## Mo4NiGaC2 (molybdenum nickel gallium carbide) in P-6m2
mBEEF results
theoretical E_gap: 0.00 eV

## Ti4CoAg8Al3 intermetallic in P4/mmm, P = 8 GPa
r2SCAN results
theoretical E_gap: 0.00 eV

## W2MoSe6 (tungsten molybdenum selenide) in P-6m2, -0.75% (0001) biaxial strain
HSE06+D3 results
theoretical E_gap: 1.61 eV

## CH7N7O4 in Pc, +2.4% (001) biaxial strain
r²SCAN+D4 results
theoretical E_gap: 2.81 eV

## CrAlF6 (chromium aluminum fluoride) in P4/mmm, P4/mmm atomic arrangement with 33% mixed pairs
LDA results
theoretical E_gap: 0.00 eV

## C4Se6 in P21/c
r²SCAN0 results
theoretical E_gap: 2.60 eV

## AuAgCl6 (gold silver chloride) in P312
r2SCAN results
theoretical E_gap: 0.21 eV

## Sn3S5Te in P3m1
HSE06 results
theoretical E_gap: 0.00 eV

## Al2ClBr5 in Pm
GW (G0W0@r²SCAN) results
remark: doubtful: differences from other cells or methods may come from unequal k-meshes, smearings or other settings
theoretical E_gap: 6.85 eV

## CdSnBi2 in P4/mmm
LAK results
theoretical E_gap: 0.00 eV

## ScCoGeC in Pmc21
r2SCAN results
theoretical E_gap: 0.00 eV

## Sr2Pd2Ag intermetallic in P4/mbm
PBEsol results
theoretical E_gap: 0.00 eV

## HfV3In2C2 (hafnium vanadium indium carbide) in P3m1
PBEsol results
theoretical E_gap: 0.00 eV

## PbMgSe2 (lead magnesium selenide) in Pmmn, shear strain of +3% between the [010] and [100] directions
HSE12s results
theoretical E_gap: 1.51 eV

## C7H8N4S in P21, P = 1 GPa
HSE06+D3 results
theoretical E_gap: 3.50 eV

## CuGaP2Se6 in P-31c, on the lattice of AgGaP2Se6
rev-vdW-DF2 results
theoretical E_gap: 0.00 eV

## Li7Cu intermetallic in Cmmm, shear strain of +3% between the [010] and [100] directions
r2SCAN results
theoretical E_gap: 0.00 eV

## ferroelectric LN in R3c
evGW@r²SCAN results
theoretical E_gap: 5.72 eV
experiment: band gap = 4.0 eV (trigonal)

## Zr2MnCu in Immm
WC results
theoretical E_gap: 0.00 eV

## HfBaAsPO8 in Cm, +1.6% (100) biaxial strain
B3LYP results
theoretical E_gap: 6.63 eV

## FePd8 in I4/mmm
PBEsol+SOC results
theoretical E_gap: 0.00 eV

## SrCaNb2O6 (strontium calcium niobium oxide) in Pmn21, +2.25% [010] uniaxial strain
BEEF-vdW results
theoretical E_gap: 0.00 eV

## TiIr2 in Cmmm
HSEsol results
theoretical E_gap: 0.00 eV

## Cu3BiTe4 (copper bismuth telluride) in P-43m
SCAN results
theoretical E_gap: 0.00 eV

## Ag2BeGeSe4 in Ama2
HSE12s results
theoretical E_gap: 0.00 eV

## PtScNS in P4/mmm
HSE06 results
theoretical E_gap: 0.00 eV

## AgAu3In4O8 (silver gold indium oxide) in R-3m
evGW@r²SCAN results
theoretical E_gap: 1.72 eV

## AgNCO in P21/m
HSE06+D3 results
remark: doubtful: it relaxed to a cell whose proportions differ from the given one's by over 8%
theoretical E_gap: 3.59 eV

## CaCu2SiSSe3 in Cm
PBE0 results
theoretical E_gap: 3.08 eV

## AgCu2GaS4 in Pmn21, on the lattice of AgCd2GaS4
HSE06 results
theoretical E_gap: 0.00 eV

## Fe5RhPt2 in I4/mmm
PBEsol results
theoretical E_gap: 0.00 eV

## MgCu2TiSe4 (magnesium copper titanium selenide) in I-4
HSEsol results
theoretical E_gap: 1.80 eV